[WC] C14 ZrMn2 (space group P63/mmc): net spin moment = 0.4 μB/atom
[PET-OMAD-S (machine-learned potential)] Pb2Sn2P2BrCl (space group P2/m, monoclinic): G_VRH = 17.16 GPa, E_VRH = 45.44 GPa, highest Γ-point phonon frequency of the simulation cell = 231.7 cm⁻¹, formation energy referenced to the P2/m phases of SnPbPBr and SnPbPCl = -0.665 meV per atom, νH = 0.324, polycrystalline longitudinal sound velocity = 3.202 km/s
[r²SCAN+rVV10] Pb3SnO4 (space group I4mm, tetragonal), two-dimensional crystal, 2L: electron effective mass = 0.49 mₑ
[DFT (LDA)] Sn5CdO6 (space group Pmm2, orthorhombic), point defect F(O) (site 1 of 4), 1 out of 12 (remark: doubtful: it includes the strain energy of another functional's geometry): ΔE_sub = -0.5 eV
[DFT-PBE] Sn3N4 (space group P31c, trigonal) (remark: doubtful: it includes the strain energy of another functional's geometry): E_f = 0.3 eV/atom
[DFT-PBEsol] MgCdZn2S4 (space group P3m1), (11-20) surface, 9.8 Å film: nearest-neighbor distance averaged over all atoms = 2.329 Å, film thickness (nucleus to nucleus) = 8.447 Å, shortest interatomic contact = 2.239 Å
[PBE+D3(BJ)] InSb3Se3Te3 (space group Cm): mean interlayer spacing ⟨d⟩ = 9.610 Å
[PET-MAD-S 1.6 (machine-learned potential)] MoW4C5 (space group Cm, monoclinic), point defect V(C)[0] (site 5 of 5), pure-element reservoirs, 30-atom supercell: ΔEf = 2.1 eV
[AM05] W7TaN8 (space group Pm, monoclinic): electronic DOS in a window of about ±0.4 eV centered on the Fermi energy = 0.465 states/eV per atom
[LAK] Ca6SiGeN2 (space group Fm-3m): atomic volume = 22 A^3/atom
[PET-OMat-S (machine-learned potential)] spinel CdAl2O4 (space group Fd-3m), Ga substituting for Cd, 1 in 8: ΔE_sub = -1.1 eV
[SevenNet-l3i5+D3(BJ) (machine-learned potential)] MoWS2Se2 (space group Pm, monoclinic), two-dimensional crystal, 2L: energy of cleavage = 0.5 J/m2
[DFT (LDA)] Y2SeTe2 (space group Amm2, orthorhombic): G_VRH = 13.93 GPa, E_VRH = 38.34 GPa, νH = 0.376, polycrystalline longitudinal sound velocity = 3.728 km/s, shear sound speed (polycrystalline) = 1.660 km/s, ΘD (elastic) = 172.8 K
[DFT-r2SCAN] SrPb3 (space group Pm-3m): lattice parameter a = 5.006 Å, calculated density = 9.389 g cm⁻³, nearest-neighbor distance averaged over all atoms = 3.540 Å, average distance from Sr to its 12 nearest neighbors = 3.540 Å
[MACE-MPA-0 (machine-learned potential)] ZnK4PAs (space group R3m, rhombohedral): lowest optical phonon frequency at Γ (imaginary shown as negative) = 44.60 cm⁻¹
[PBE+D3(BJ)] MnC2O6 (space group P21/c, monoclinic), two-dimensional crystal, layer count 1: nearest-neighbor distance averaged over all atoms = 1.361 Å, geometric thickness (center to center of the outermost atoms) = 2.633 Å, lattice parameter a = 6.791 Å, b-axis length = 7.734 Å
[WC] In (space group Im-3m): electronic DOS in a window of about ±0.2 eV centered on the Fermi energy = 0.476 states/eV per atom, average Fermi velocity = 14.41 10⁵ m/s
[PBE+D3(BJ)] Ta2PdS6 (space group C2/m), neutral S vacancy (site 1 of 3), 27-atom cell, from the pure elements: ΔEf = 2.1 eV
[MACE-MPA-0+D3(BJ) (machine-learned potential)] Al4YLa3O12 (space group Im-3m, cubic) (remark: doubtful: the cell and its end members may not have kept one structure): formation energy referenced to the Pm-3m phases of LaAlO3 and YAlO3 = 2.420 meV per atom
[DFT-PBE] MnP-type CrP (space group Pnma, orthorhombic), (100) face, 8.0 Å thin film (remark: doubtful): work function = 4.9 eV
[PET-OMat-S+D3(BJ) (machine-learned potential)] BiSbI6 (space group R3, rhombohedral): second-order elastic constant C44 = 5.82 GPa, νH = 0.239
[DFT-PBE] Pb5S4Se (space group C2/m, monoclinic), (100) face, 18.5 Å thin film: valence band maximum below the vacuum level = 4.6 eV
[DFT-r2SCAN] TiZrPb2O6 (space group P4mm, tetragonal): lattice parameter a = 5.646 Å, c = 4.325 Å
[DFT-PBEsol] Ge3Si3N8 (space group P-6), neutral N vacancy (next to 3 Ge), 28-atom cell (remark: doubtful): total spin magnetic moment of the cell = 0.999 μ_B
[SevenNet-l3i5 (machine-learned potential)] CoAl4 (space group R-3m): lowest optical phonon frequency at Γ (imaginary shown as negative) = 59.24 cm⁻¹
[rev-vdW-DF2] Si2CSn (space group Cm, monoclinic): atomic volume = 18 A^3/atom
[WC] B11 AgTi (space group P4/nmm, tetragonal), (110) face, 4.1 Å thin film: calculated band-gap energy = 0.0 eV
[DFT-PBEsol] MoZrN2 (space group P3m1, trigonal), point defect Hf(Zr), 1 out of 9: lattice parameter a = 2.979 Å, c = 5.568 Å, ⟨dNN⟩ (dopant site, 6-fold coordination) = 2.261 Å, relative change in volume per atom = -0.171 %
[DFT-PBEsol] Cs2Ga2Br3Cl3 (space group Fmm2), (110) surface, 11.3 Å film: nearest-neighbor distance averaged over all atoms = 2.642 Å, film thickness (nucleus to nucleus) = 12.68 Å, shortest interatomic contact = 2.186 Å
[MACE-MPA-0 (machine-learned potential)] CSi5N8 (space group I-4), neutral Si-on-C antisite, 56-atom cell, from the pure elements: ΔEf = -5.2 eV
[DFT-PBEsol] In3Al2GaN6 (space group P31m): electron effective mass = 0.12 mₑ
[DFT-PBEsol] cubic SrF2 (space group Fm-3m), (111) surface, 10.0 Å film: electron affinity = 1.3 eV